{"formula": "PbZnS2O8", "sg": "P-3", "xc": "GGA-PBEsol", "conduction-band effective mass [m₀]": 0.79}
{"formula": "AgAl3Bi2Se2", "sg": "P-4m2", "case": "under an applied pressure of 1 GPa", "xc": "HSE06", "ΔV/V [%]": -1.948}
{"formula": "RuPdP", "sg": "F-43m", "xc": "MS1", "calculated E_gap [eV]": 0.00}
{"formula": "CrFe2Ru", "sg": "P4mm", "xc": "LDA", "remark": "not the ground state; doubtful: it includes the strain energy of another functional's geometry", "total energy with respect to the I4/mmm structure [meV atom⁻¹]": 111.1}